Calculated properties

At the HSE06 level, Ca3PBr3 (space group Pm-3m) shows a calculated smallest direct gap of 2.575 eV.
According to TASK, trigonal Au2TiF6 (space group P-31m, No. 162) (lattice parameters set to Ag2TiF6 values) has a calculated smallest direct gap of 1.691 eV.